First-principles data

When tetragonal ZnMgF$_{4}$ (I$\bar{4}$m2) is calculated with DD-r²SCANH with spin-orbit coupling, the offset of the lowest direct gap above the band gap computed with DD-r²SCANH is 1.13 eV.
We ran DD-r²SCANH with spin-orbit coupling on triclinic Ga$_{8}$Te$_{7}$Se$_{5}$ (P1) and found that its offset of the lowest direct gap above the band gap computed with DD-r²SCANH is 0.05 eV.
When orthorhombic ReYCs$_{2}$N$_{4}$ (Pmn2$_{1}$) is calculated with DD-r²SCANH with spin-orbit coupling, the offset of the lowest direct gap above the band gap computed with DD-r²SCANH is 0.02 eV.
We ran DD-r²SCANH with spin-orbit coupling on scheelite-type ZnCaF$_{4}$ and found that its offset of the lowest direct gap above the band gap computed with DD-r²SCANH is 0.00 eV.
When KNbO3 (Cc) is calculated with DD-r²SCANH with spin-orbit coupling, the offset of the lowest direct gap above the band gap computed with DD-r²SCANH is 0.20 eV.
When ferroselite (FeSe$_{2}$) is calculated with DD-r²SCANH with spin-orbit coupling, the offset of the lowest direct gap above the band gap computed with DD-r²SCANH is 0.46 eV.
We ran DD-r²SCANH with spin-orbit coupling on orthorhombic MgNaRbCl$_{4}$ (Pmc2$_{1}$) and found that its offset of the lowest direct gap above the band gap computed with DD-r²SCANH is 0.00 eV.
We ran DD-r²SCANH with spin-orbit coupling on trigonal ScAgP$_{2}$S$_{6}$ (P$\bar{3}$1c) and found that its offset of the lowest direct gap above the band gap computed with DD-r²SCANH is 0.03 eV.
We ran DD-r²SCANH with spin-orbit coupling on monoclinic As$_{2}$S$_{3}$ (C2/c) and found that its offset of the lowest direct gap above the band gap computed with DD-r²SCANH is 0.19 eV.
We ran DD-r²SCANH with spin-orbit coupling on orthorhombic TaRbTeO$_{6}$ (Imma) and found that its offset of the lowest direct gap above the band gap computed with DD-r²SCANH is 0.46 eV.
When BeCdSn2P4 (I-4) is calculated with DD-r²SCANH with spin-orbit coupling, the offset of the lowest direct gap above the band gap computed with DD-r²SCANH is 0.02 eV.
When monoclinic WO$_{3}$ (P2/c) is calculated with DD-r²SCANH with spin-orbit coupling, the offset of the lowest direct gap above the band gap computed with DD-r²SCANH is 0.00 eV.
When CdGeAs2 (Pna21) is calculated with DD-r²SCANH with spin-orbit coupling, the offset of the lowest direct gap above the band gap computed with DD-r²SCANH is 0.00 eV.
We ran DD-r²SCANH with spin-orbit coupling on monoclinic AlCuSi$_{2}$As$_{4}$ (Pc) and found that its offset of the lowest direct gap above the band gap computed with DD-r²SCANH is 0.24 eV.
We ran DD-r²SCANH on orthorhombic Be$_{2}$PN$_{3}$ (Cmc2$_{1}$) and found that its offset of the lowest direct gap above the band gap computed with DD-r²SCANH is 0.14 eV.
We ran DD-r²SCANH on MgSi2O5 (Cmme) and found that its offset of the lowest direct gap above the band gap computed with DD-r²SCANH is 0.11 eV.
When tetragonal SiAs$_{4}$S$_{8}$ (I$\bar{4}$) is calculated with DD-r²SCANH with spin-orbit coupling, the offset of the lowest direct gap above the band gap computed with DD-r²SCANH is 0.02 eV.
When Hg4Ga2Te6IBr (P1) is calculated with DD-r²SCANH with spin-orbit coupling, the offset of the lowest direct gap above the band gap computed with DD-r²SCANH is 0.05 eV.
We ran DD-r²SCANH with spin-orbit coupling on cubic Be$_{3}$ZnSe$_{4}$ (P$\bar{4}$3m) and found that its offset of the lowest direct gap above the band gap computed with DD-r²SCANH is 0.00 eV.
We ran DD-r²SCANH with spin-orbit coupling on trigonal Hf$_{2}$CN$_{4}$ (P$\bar{3}$m1) and found that its offset of the lowest direct gap above the band gap computed with DD-r²SCANH is 0.33 eV.
We ran DD-r²SCANH with spin-orbit coupling on tetragonal TiThO$_{4}$ (I4$_{1}$/a) and found that its offset of the lowest direct gap above the band gap computed with DD-r²SCANH is 0.11 eV.
We ran DD-r²SCANH with spin-orbit coupling on tetragonal Ga$_{2}$CuAgSe$_{4}$ (I$\bar{4}$) and found that its offset of the lowest direct gap above the band gap computed with DD-r²SCANH is 0.00 eV.
When Ti3Fe4SiTe2 (P3m1) is calculated with DD-r²SCANH with spin-orbit coupling, the offset of the lowest direct gap above the band gap computed with DD-r²SCANH is 0.07 eV.
We ran DD-r²SCANH with spin-orbit coupling on NaGaTe2 (Pmc21) and found that its offset of the lowest direct gap above the band gap computed with DD-r²SCANH is 0.00 eV.
When trigonal MoBeO$_{4}$ (P3$_{1}$21) is calculated with DD-r²SCANH with spin-orbit coupling, the offset of the lowest direct gap above the band gap computed with DD-r²SCANH is 0.00 eV.
We ran DD-r²SCANH with spin-orbit coupling on tetragonal PdZn$_{4}$O$_{5}$ (P4$_{2}$/mmc) and found that its offset of the lowest direct gap above the band gap computed with DD-r²SCANH is 0.64 eV.
When monoclinic InZn$_{2}$OF$_{5}$ (P2$_{1}$) is calculated with DD-r²SCANH with spin-orbit coupling, the offset of the lowest direct gap above the band gap computed with DD-r²SCANH is 0.06 eV.
When V2Mo3O14 (P3) is calculated with DD-r²SCANH with spin-orbit coupling, the offset of the lowest direct gap above the band gap computed with DD-r²SCANH is 0.25 eV.
We ran DD-r²SCANH on orthorhombic Sc$_{2}$O$_{3}$ (Pbcn) and found that its offset of the lowest direct gap above the band gap computed with DD-r²SCANH is 0.07 eV.
We ran DD-r²SCANH on Al2Si5C5N2 (R3m) and found that its offset of the lowest direct gap above the band gap computed with DD-r²SCANH is 1.39 eV.
When Zr3Sn5O16 (Cmmm) is calculated with DD-r²SCANH with spin-orbit coupling, the offset of the lowest direct gap above the band gap computed with DD-r²SCANH is 0.00 eV.
When alpha-TaBiO$_{4}$ is calculated with DD-r²SCANH with spin-orbit coupling, the offset of the lowest direct gap above the band gap computed with DD-r²SCANH is 0.00 eV.